Within r2SCAN, Lu5Y11O24 (P1) (remark: signs depend on the cell's orientation) is found to have a r31 of -0.13 pm/V, a r21 of -0.09 pm/V, a r32 of -0.07 pm/V, a r62 of -0.06 pm/V, a r53 of -0.04 pm/V and a r22 of 0.04 pm/V.
Positive charge carriers (holes) in Rb₂SiAs₂ (Ibam) was studied in HSE06+SOC, where its S (900 K, doping 1e+18 cm⁻³) equals 669 μV/K, its S (900 K, doping 1e+19 cm⁻³) equals 471 μV/K, its S (900 K, doping 1e+20 cm⁻³) equals 277 μV/K and its S (900 K, doping 1e+21 cm⁻³) equals 102 μV/K.
Within HSE06+SOC, positive charge carriers (holes) in zeolite Li-ABW (LiAlSiO₄·H₂O) (remark: The holes are so heavy that they may hop rather than move in bands, which the calculation assumes) is found to have a maximum PF/τ at 300 K of 9.8 ×10¹⁰ W/(m K² s), a maximum PF/τ at 600 K of 12 ×10¹⁰ W/(m K² s) and a maximum PF/τ at 900 K of 13 ×10¹⁰ W/(m K² s).
CrInMgO₄ (P4₁22) (calculated at 600 K) was studied in r2SCAN+U, where its a-axis lattice thermal conductivity equals 11 W/mK, its lattice thermal conductivity along the b axis equals 11 W/mK and its phonon thermal conductivity parallel to c equals 12 W/mK.
Positive charge carriers (holes) in ZnK₃H₅ (I4/mcm) was studied in HSE06+SOC, where its maximum PF/τ at 300 K equals 8.1 ×10¹⁰ W/(m K² s), its maximum PF/τ at 600 K equals 13 ×10¹⁰ W/(m K² s) and its maximum PF/τ at 900 K equals 14 ×10¹⁰ W/(m K² s).
sodium orthothiostannate (P4̄2₁c) was studied in r2SCAN (remark: signs depend on the cell's orientation), where its purely electronic Pockels coefficient r41 equals -1.39 pm/V and its purely electronic Pockels coefficient r63 equals -1.35 pm/V.
Within r2SCAN, ordered In₀.₂₅Al₀.₇₅As (P4̄3m) (calculated at 600 K) is found to have a median mean free path of heat carriers of 120 nm, a κ-weighted median phonon speed of 2.5 km/s and a median phonon scattering time for heat-carrying modes of 46 ps.
Within r2SCAN, Ca₄SrP₈ (C2/m) (calculated at 600 K) is found to have a median mean free path of heat carriers of 14 nm, a κ-weighted median phonon speed of 3.1 km/s and a median phonon scattering time for heat-carrying modes of 4.2 ps.